According to DFT-HSE06, Ga2PBi (space group #122) has a volume per atom of 25.4 Å³ per atom.